Simulation summary

When Rh adatom on freestanding h-BN (monolayer) with a four-atom pore, made by removing one N and its three neighbours, with each of the 6 rim atoms capped by a single H is calculated with HSE06+rVV10 on r2SCAN+rVV10 geometries (remark: not checked against measurements), the energy barrier for passing through the monolayer from the landing site is 0.54 eV and the ΔE‡ for passage through the sheet from the most stable site is 0.59 eV.

We ran r2SCAN+rVV10 on Y adatom on free-standing graphene with a divacancy having 4 edge C atoms substituted by O (remark: not checked against measurements; a trap on the path costs more to leave; leaving the opening costs more) and found that its energy barrier for passing through the monolayer from the landing site is 1.06 eV.